vdW-DF3-opt2 gives zinc substituting for aluminum (Zn_Al) (site 1 of 2) in orthorhombic ordered Ga0.25Al0.75P (Pmm2) (1 of 12 replaced) (remark: doubtful: it includes the strain energy of another functional's geometry) a substitutional energy of 1.6 eV.

EAM (force field) predicts that tetragonal Pt2Pd3Cu (P4/mmm) has a single-crystal elastic constant C44 of 84.58 GPa, a Poisson's ratio νH in the Hill approximation of 0.364, a longitudinal sound velocity vl (polycrystalline) of 4.323 km/s, a vt (polycrystal) of 2.000 km/s and an elastic-constant Debye temperature TD of 276.4 K.

LDA gives the (100) surface of Co4Ni5 (I4/mmm) (14.7 Å film) a near-Fermi-level density of states (DOS, window half-width ≈ 0.2 eV) of 1.205 states/eV per atom, a spin polarisation near the Fermi level of -69.47 % and a highest spin magnetic moment among all atomic sites of 1.865 μB.

TM predicts that the (11-20) facet of trigonal RbPtO6I (P312) (5.2 Å slab) (remark: doubtful: it includes the strain energy of another functional's geometry) has a γ_surf of 0.9 J/m^2.

r²SCAN gives neutral silver on the cobalt site (Ag_Co) (site 1 of 3) in orthorhombic Nb2Co3Ag (Ama2) (36-atom supercell, elemental reference states) (remark: doubtful: it includes the strain energy of another functional's geometry) a formation energy of 1.1 eV.

HSE predicts that a thin film exposing the (111) face of Ti6In2N (thickness: approx. 10 Å, indexing: ordered cell) has a near-Fermi-level density of states (DOS, window half-width ≈ 0.2 eV) of 0.609 states/eV per atom.

LDA gives the (010) facet of orthorhombic NbPtSi (Pnma) (9.5 Å slab) a work function Φ of 4.9 eV.

mBEEF gives the (100) surface of MgY2Se3 (I4/mmm) (7.9 Å film) (remark: doubtful: it includes the strain energy of another functional's geometry) a γ_surf of 0.8 J/m^2.

PET-OMat-S (machine-learned potential) predicts that tetragonal CaRu2C2 (I4/mmm) has a formation enthalpy of 0.1 eV atom⁻¹.

vdW-DF3-opt2 predicts that the (001) facet of tetragonal BaRh4Sn6 (I-42m) (14.4 Å slab) has a near-Fermi-level density of states (DOS, window half-width ≈ 0.2 eV) of 0.482 states/eV per atom.

HSE predicts that a neutral Cu interstitial in Au6CuInSn8 (P-3m1) (48-atom cell, from the pure elements) (remark: doubtful: it includes the strain energy of another functional's geometry) has a formation energy of 0.0 eV.

r²SCAN gives the (100) facet of orthorhombic GaAl2PSb2 (Imm2) (6.3 Å slab) a calculated smallest direct gap of 0.689 eV.

HSE predicts that monoclinic V5Se2S2 (C2/m) (remark: doubtful: it includes the strain energy of another functional's geometry) has a formation enthalpy of -0.9 eV atom⁻¹.

TASK gives Tl substituting for In (site 2 of 3) in Hf6In5Sb (Cmmm) (1 in 15) a near-Fermi-level density of states (DOS, window half-width ≈ 0.4 eV) of 0.461 states/eV per atom.

GGA-PBEsol predicts that the (010) facet of monoclinic Sc6AsS5 (C2/m) (11.0 Å slab) has a calculated bandgap energy of 0.0 eV.

r²SCAN gives the (10-10) facet of hexagonal HfOsAs (P-62m) (16.9 Å slab) a near-Fermi-level density of states (DOS, window half-width ≈ 0.2 eV) of 0.461 states/eV per atom.